Computed values

1. Sc5In2N7 in C2/m, ordered C2/m structure with 48% unlike-atom pairs: PET-OMat-S (machine-learned potential) energy relative to the C2/m order with 38% unlike pairs 5.826 meV/atom